Q: What does HSE06 give for Y₂Ir₃Rh [R3̄m]?
A: The C33 is 340.7 GPa, the C44 is 80.41 GPa, the Hill-averaged Poisson ratio is 0.312, the v_L (polycrystal) is 4.891 km s⁻¹, the shear sound speed (polycrystalline) is 2.559 km s⁻¹ and the Θ_D (elastic) is 327.7 K.

Task: estimate the LDA result for the (1 0 0) facet of CoTe₂ (cobalt ditelluride) [C2/m] (9.6 Å thin film).
Answer: N(E) within ~0.2 eV of E_F 0.645 states/eV per atom

Task: estimate the r2SCAN result for neutral platinum on the palladium site in Hf₂Pt₃Pd₃ [P6₃/mmc] (32-atom cell, μ_i = μ_i(pure element)).
Answer: formation enthalpy -0.31 eV

Task: estimate the r2SCAN result for ordered Ba₀.₇₅Sr₀.₂₅O [Amm2] (remark: doubtful: two programs disagree under PBEsol).
Answer: atomic volume 26.0 A^3/atom

Task: estimate the r2SCAN result for hexagonal Nb₅Ge₃.
Answer: N(E) within ~0.4 eV of E_F 0.680 states/eV per atom

Q: What does PBEsol give for the (1 0 0) facet of Ba₂Au₅Ga [I4mm] (13.0 Å thin film) (remark: doubtful: the cells may differ in a second way, such as a distortion that only some of them made, so their differences needn't come from the stated change)?
A: The N(E) within ~0.2 eV of E_F is 0.438 states/eV per atom.

Task: estimate the LDA result for SrS₃ (strontium trisulfide) [P4̄2₁m].
Answer: CBM effective mass 0.51 m0

Task: estimate the r2SCAN result for zinc replacing aluminum (site 3 of 4) in Ru₅Rh₂Al₇ [P2/m] (1 of 14 replaced).
Answer: cell parameter a 6.674 angstrom, lattice parameter b 2.973 angstrom, lattice parameter c 9.434 angstrom, mean distance between the dopant and its 8 nearest neighbours 2.588 angstrom and volumetric strain based on volume per atom 0.072 %

Q: What does PBEsol give for Zr₇TiCo₂Ag₆ [I4mm]?
A: The ΔE_f is -0.12 eV/atom.

Task: estimate the PET-OMat-S (machine-learned potential) result for Ba₃Mg₅ZnSb₆ [P31m].
Answer: atomic volume 32.6 A^3/atom

Q: What does PBEsol give for HfTaCN [R3̄m]?
A: The N(E) within ~0.2 eV of E_F is 0.283 states/eV per atom.

Q: What does r2SCAN give for the neutral indium vacancy in AuIn [P2₁/m] (Au-rich environment, 24 atoms per supercell)?
A: The formation enthalpy is 0.68 eV.

Task: estimate the PET-OMat-S (machine-learned potential) result for the (11-20) surface of RhNiSi4 [R-3m] (5.8 Å film).
Answer: surface energy σ 1.25 J/m^2

Task: estimate the HSE06 result for the (1 0 0) facet of Ag₂SnSTe₂ [Cmc2₁] (6.6 Å thin film).
Answer: surface energy σ 0.09 J/m^2

Q: What does r2SCAN+D3(BJ)-ATM give for the (101̄0) facet of Sc₄IrCu₂Zn [R3̄m] (4.0 Å thin film)?
A: The N(E) within ~0.2 eV of E_F is 0.924 states/eV per atom.

Q: What does HISS give for the (1 0 0) facet of LaPdAgSn₂ [P4/nmm] (9.1 Å thin film)?
A: The N(E) within ~0.2 eV of E_F is 0.533 states/eV per atom.